[r2SCAN+rVV10] W(110), with half a layer of O in threefold hollows (2×1), inhibitor layer of (dimethylamino)trimethylsilane (bound by SiMe3(NMe2) → SiC3H9* + C2H6N*), 1.70 nm² cell (remark: this method missed its lab check on layers' densities and losses; sensitive to the site): reaction energy per additional molecule on increasing the coverage from 0 to 0.6 nm⁻² = -1.96 eV, reaction energy per additional molecule on increasing the coverage from 0.6 to 1.2 nm⁻² = -1.70 eV, reaction energy per additional molecule on increasing the coverage from 1.2 to 1.8 nm⁻² = -0.65 eV
[optB88-vdW on rev-vdW-DF2 geometries] bare Cu(100), ordered monolayer of the phosphonic acid C6H7O3P (R-PO(OH)2 → RPO3* + H2, R = phenyl) (remark: not checked against measurements; a small difference, which magnifies errors): differential reaction energy per molecule from 3.94 to 4.51 molecules/nm² (negative = favorable) = 0.1 eV, differential reaction energy per molecule from 4.51 to 5.26 molecules/nm² (negative = favorable) = 3.4 eV
[optB88-vdW//r2SCAN+rVV10] non-crystalline Si3N4 with 4.3 surface NH2 and 4.3 surface NH per square nanometer, inhibitor layer of iodoethane (bound by EtI + H* → C2H5* + HI), 1.16 nm² supercell (remark: r2SCAN+rVV10 missed its lab check on layers' densities and losses; one patch of a glass that a learned potential made; the full layer is unfavourable at 200 °C and 100 Pa; the slab has a lower form; this layer may not form): reaction energy per additional molecule on increasing the coverage from 4.3 to 5.2 nm⁻² = 0.40 eV, reaction energy per additional molecule on increasing the coverage from 5.2 to 6 nm⁻² = 0.70 eV
[r2SCAN+rVV10 on rev-vdW-DF2 geometries] pristine α-Al2O3(0001), ordered monolayer of the phosphonic acid C10H6F17O3P (R-PO(OH)2 → RPO3H* + H*, R = 1H,1H,2H,2H-perfluorodecyl, H* on a surface anion) (remark: not checked against measurements; a small difference, which magnifies errors; at one density or more, protons moved, so the layer isn't quite the equation's product; at one density or more, includes a rearrangement of the surface): differential reaction energy per molecule from 2.04 to 2.56 molecules/nm² (negative = favorable) = -6.7 eV, differential reaction energy per molecule from 2.56 to 3.41 molecules/nm² (negative = favorable) = -2.3 eV
[rev-vdW-DF2] bare monoclinic HfO2(-111), ordered monolayer of the thiol C11H24S (R-SH → RS* + H*, R = undecyl, H* on a surface anion) (remark: not checked against measurements; a small difference, which magnifies errors; at one density or more, protons moved, so the layer isn't quite the equation's product): differential reaction energy per molecule from 2.29 to 4.58 molecules/nm² (negative = favorable) = -1.6 eV
[optB88-vdW on rev-vdW-DF2 geometries] bare rutile TiO2(110), ordered monolayer of the phosphonic acid C12H27O3P (R-PO(OH)2 → RPO3H* + H*, R = dodecyl, H* on a surface anion) (remark: not checked against measurements; sensitive to the slab's thickness; a small difference, which magnifies errors; at one density or more, protons moved, so the layer isn't quite the equation's product): differential reaction energy per molecule from 2.61 to 3.49 molecules/nm² (negative = favorable) = -3.3 eV
[optB88-vdW on rev-vdW-DF2 geometries] Mo(110) (clean surface), ordered monolayer of the thiol C4H10S (R-SH → RS* + ½ H2, R = butyl) (remark: not checked against measurements; a small difference, which magnifies errors): differential reaction energy per molecule from 3.58 to 4.09 molecules/nm² (negative = favorable) = -2.4 eV, differential reaction energy per molecule from 4.09 to 4.77 molecules/nm² (negative = favorable) = -2.3 eV
[rev-vdW-DF2] bare Cu2O(111) surface, ordered monolayer of the carboxylic acid C13H26O2 (R-COOH → RCOO* + H*, R = dodecyl, H* on a surface anion) (remark: not checked against measurements; a non-stoichiometric surface may be more stable; a small difference, which magnifies errors; at one density or more, not every molecule is bonded to the surface; at one density or more, protons moved, so the layer isn't quite the equation's product; at one density or more, includes a rearrangement of the surface): differential reaction energy per molecule from 3.23 to 4.84 molecules/nm² (negative = favorable) = -1.8 eV
[optB88-vdW on rev-vdW-DF2 geometries] bare Ru(0001), ordered monolayer of the thiol C4H10S (R-SH → RS* + ½ H2, R = butyl) (remark: not checked against measurements; a small difference, which magnifies errors): differential reaction energy per molecule from 3.97 to 4.54 molecules/nm² (negative = favorable) = -1.9 eV, differential reaction energy per molecule from 4.54 to 5.29 molecules/nm² (negative = favorable) = -2.5 eV
[BEEF-vdW on rev-vdW-DF2 geometries] SiO2(101) (α-cristobalite, 4.9 single Si-OH/nm²), ordered monolayer of the silanetriol C12H12O3Si (O-H* + R-Si(OH)3 → O-Si(OH)2R* + H2O, R = biphenyl-4-yl) (remark: not checked against measurements; the silanes aren't cross-linked; a small difference, which magnifies errors; at one density or more, includes a rearrangement of the surface): differential reaction energy per molecule from 2.45 to 4.90 molecules/nm² (negative = favorable) = 0.1 eV
[r2SCAN+rVV10 on rev-vdW-DF2 geometries] clean monoclinic WO3(001), ordered monolayer of the phosphonic acid C12H27O3P (R-PO(OH)2 → RPO3H* + H*, R = dodecyl, H* on a surface anion) (remark: not checked against measurements; a small difference, which magnifies errors; at one density or more, protons moved, so the layer isn't quite the equation's product): differential reaction energy per molecule from 1.84 to 3.69 molecules/nm² (negative = favorable) = -2.9 eV
[r2SCAN+rVV10 on rev-vdW-DF2 geometries] bare TiN(100), ordered monolayer of the thiol C4H10S (R-SH → RS* + ½ H2, R = butyl) (remark: not checked against measurements; a small difference, which magnifies errors): differential reaction energy per molecule from 3.20 to 3.74 molecules/nm² (negative = favorable) = -1.3 eV, differential reaction energy per molecule from 3.74 to 4.48 molecules/nm² (negative = favorable) = -1.5 eV